{"compound": "Zr at the bcc Mo Σ11 (332)[1-10] symmetric tilt boundary", "system": "one solute atom per 0.93 nm²", "method": "r²SCAN", "remark": "not checked against measurements", "free surface segregation energy E_seg (bulk Mo substitutional reference, most stable site on either fracture surface, exothermic negative) [eV]": -1.23}
{"compound": "reaction HF + S(GeH3)(GeH2OH) → GeH2F(OH) + SH(GeH3) in aqueous solution", "system": "undissociated molecules at 1 mol/L in pure water, no explicit solvent", "method": "DLPNO-CCSD(T)/CBS//B3LYP-D4 plus ωB97M-V/SMD solvation", "remark": "checked against only a few measurements; the continuum hydrates HF too weakly", "ΔrG(25 °C) [kJ/mol]": -16.2}